Simulation summary

Calculations on YSc2Ga2N5 [R-3m, No. 166] with DFT (PBEsol) yield an elastic tensor component C13 of 102.1 GPa, an elastic tensor component C33 of 396.2 GPa, an elastic tensor component C44 of 80.10 GPa, a VRH Poisson's ratio of 0.308, a polycrystalline longitudinal elastic wave velocity vl of 7.452 km/s and a polycrystalline transverse sound velocity of 3.927 km/s.
With r2SCAN meta-GGA, we obtain for γ-molybdenum monocarbide an elastic tensor component C13 of 164.3 GPa, an elastic tensor component C33 of 899.7 GPa, an elastic tensor component C44 of 265.2 GPa, a VRH Poisson's ratio of 0.216, a polycrystalline longitudinal elastic wave velocity vl of 9.018 km/s and a polycrystalline transverse sound velocity of 5.429 km/s. When MoC (hexagonal) is measured, the Poisson's ratio is 0.204.
Calculations on Y2ScInN4 [R-3m, No. 166] with DFT (PBE) yield an elastic tensor component C13 of 82.66 GPa, an elastic tensor component C33 of 323.5 GPa and an elastic tensor component C44 of 83.51 GPa.
Calculations on Ni2AuSn [P4/mmm, No. 123] with DFT (PBE) yield an elastic tensor component C13 of 135.1 GPa, an elastic tensor component C33 of 167.5 GPa, an elastic tensor component C44 of 68.05 GPa, a VRH Poisson's ratio of 0.373, a polycrystalline longitudinal elastic wave velocity vl of 4.092 km/s and a polycrystalline transverse sound velocity of 1.842 km/s.
Calculations on lithium thioindate [P3m1, No. 156] with DFT (PBEsol) yield an elastic tensor component C13 of 19.99 GPa, an elastic tensor component C33 of 49.59 GPa, an elastic tensor component C44 of 10.13 GPa, a VRH Poisson's ratio of 0.327, a polycrystalline longitudinal elastic wave velocity vl of 4.024 km/s and a polycrystalline transverse sound velocity of 2.039 km/s.
With DFT (PBE), we obtain for WTiSi2 [P-6m2, No. 187] an elastic tensor component C13 of 147.8 GPa, an elastic tensor component C33 of 322.7 GPa, an elastic tensor component C44 of 135.4 GPa, a VRH Poisson's ratio of 0.293, a polycrystalline longitudinal elastic wave velocity vl of 5.909 km/s and a polycrystalline transverse sound velocity of 3.200 km/s.
Calculations on CuZnO2 [P3m1, No. 156] with DFT (PBEsol) yield an elastic tensor component C13 of 112.7 GPa, an elastic tensor component C33 of 220.3 GPa, an elastic tensor component C44 of 23.70 GPa, a VRH Poisson's ratio of 0.402, a polycrystalline longitudinal elastic wave velocity vl of 5.675 km/s and a polycrystalline transverse sound velocity of 2.293 km/s.
With DFT-LDA, we obtain for bct tin [I4/mmm, No. 139] an elastic tensor component C13 of 53.27 GPa, an elastic tensor component C33 of 69.69 GPa, an elastic tensor component C44 of 13.82 GPa, a VRH Poisson's ratio of 0.395, a polycrystalline longitudinal elastic wave velocity vl of 3.173 km/s and a polycrystalline transverse sound velocity of 1.322 km/s. Measurements on Sn (I41/amd) find a Poisson's ratio of 0.33 (293 K, annealed), a longitudinal speed of sound of 3380 m/s (293 K) and a transverse speed of sound of 1.67 km/s (293 K, isotropic solid).
With PBE+D3(BJ), we obtain for In4Se3S [P3m1, No. 156] an elastic tensor component C13 of 12.55 GPa, an elastic tensor component C33 of 36.98 GPa and an elastic tensor component C44 of 8.78 GPa.
With DFT (PBE), we obtain for Sr3SSe2 [P-6m2] an elastic tensor component C13 of 22.69 GPa, an elastic tensor component C33 of 92.14 GPa and an elastic tensor component C44 of 25.27 GPa.
With DFT (PBEsol), we obtain for CdZn3S3Se [P3m1] an elastic tensor component C13 of 45.11 GPa, an elastic tensor component C33 of 134.1 GPa and an elastic tensor component C44 of 21.62 GPa.
With r2SCAN meta-GGA, we obtain for YScGaN3 [P3m1] an elastic tensor component C13 of 95.78 GPa, an elastic tensor component C33 of 396.9 GPa, an elastic tensor component C44 of 83.86 GPa, a VRH Poisson's ratio of 0.316, a polycrystalline longitudinal elastic wave velocity vl of 7.286 km/s and a polycrystalline transverse sound velocity of 3.777 km/s.
Calculations on Mg3SeTe2 [I-4m2] with DFT-LDA yield an elastic tensor component C13 of 36.71 GPa, an elastic tensor component C33 of 49.23 GPa, an elastic tensor component C44 of 18.16 GPa, a VRH Poisson's ratio of 0.357, a polycrystalline longitudinal elastic wave velocity vl of 4.025 km/s and a polycrystalline transverse sound velocity of 1.897 km/s.
With DFT (PBE), we obtain for InGaAlP3 [P3m1, No. 156] an elastic tensor component C13 of 36.13 GPa, an elastic tensor component C33 of 146.2 GPa, an elastic tensor component C44 of 36.13 GPa, a VRH Poisson's ratio of 0.258, an empirical-model Hv of 6.221 GPa and a polycrystalline longitudinal elastic wave velocity vl of 5.828 km/s.
With DFT-LDA, we obtain for AlB3N2P2 [P-6m2, No. 187] an elastic tensor component C13 of -4.69 GPa, an elastic tensor component C33 of 28.96 GPa, an elastic tensor component C44 of 10.40 GPa and a VRH Poisson's ratio of 0.287.
Calculations on β-magnesium arsenide with DFT (PBEsol) yield an elastic tensor component C13 of 29.89 GPa, an elastic tensor component C33 of 94.21 GPa, an elastic tensor component C44 of 27.05 GPa, a VRH Poisson's ratio of 0.302, a polycrystalline longitudinal elastic wave velocity vl of 5.094 km/s and a polycrystalline transverse sound velocity of 2.713 km/s.
Calculations on SnSi5C6 [P3m1, No. 156] with GFN1-xTB (tight binding) yield an elastic tensor component C13 of 82.83 GPa, an elastic tensor component C33 of 425.6 GPa, an elastic tensor component C44 of 96.19 GPa, a VRH Poisson's ratio of 0.244, an empirical-model Hv of 18.70 GPa and a polycrystalline longitudinal elastic wave velocity vl of 9.617 km/s.
With DFT (PBEsol), we obtain for ScInO3 [R3c, No. 161] an elastic tensor component C13 of 118.7 GPa, an elastic tensor component C33 of 230.0 GPa and an elastic tensor component C44 of 71.26 GPa.
With DFT (PBE), we obtain for hcp indium an elastic tensor component C13 of 27.76 GPa, an elastic tensor component C33 of 44.70 GPa, an elastic tensor component C44 of 1.89 GPa, a VRH Poisson's ratio of 0.450, a polycrystalline longitudinal elastic wave velocity vl of 2.381 km/s and a polycrystalline transverse sound velocity of 0.718 km/s. Experiment gives In (A6 (tetragonal), I4/mmm) a Poisson's ratio of 0.455 and a transverse speed of sound of 710 m/s. Experiment gives In (I4/mmm) a longitudinal speed of sound of 2.56 km/s (polycrystal, 293 K).
Calculations on ZrTaC2 [P4/mmm, No. 123] with DFT (PBE) yield an elastic tensor component C13 of 115.2 GPa, an elastic tensor component C33 of 626.1 GPa, an elastic tensor component C44 of 186.8 GPa, a VRH Poisson's ratio of 0.203, a polycrystalline longitudinal elastic wave velocity vl of 7.317 km/s and a polycrystalline transverse sound velocity of 4.465 km/s.
With DFT (PBEsol), we obtain for SnSi2C3 [I-4m2, No. 119] an elastic tensor component C13 of 125.2 GPa, an elastic tensor component C33 of 309.3 GPa and an elastic tensor component C44 of 172.1 GPa.
With DFT-LDA, we obtain for WSSe [P3m1, No. 156] an elastic tensor component C13 of 41.36 GPa, an elastic tensor component C33 of 49.23 GPa and an elastic tensor component C44 of 15.73 GPa.
With DFT (PBE), we obtain for ZrWC [P3m1] an elastic tensor component C13 of 128.1 GPa, an elastic tensor component C33 of 409.7 GPa, an elastic tensor component C44 of 68.84 GPa, an in-plane Drude plasma frequency of 1.488 eV, a free-carrier plasma energy in the c direction of 1.526 eV and an orientationally averaged ρλ figure of merit of 44.81 10⁻¹⁶ Ω m².
Calculations on SnSi7 [I-42m] with DFT (PBE) yield an elastic tensor component C13 of 51.73 GPa, an elastic tensor component C33 of 134.0 GPa, an elastic tensor component C44 of 65.79 GPa, a VRH Poisson's ratio of 0.219, an empirical-model Hv of 8.266 GPa and a polycrystalline longitudinal elastic wave velocity vl of 7.158 km/s.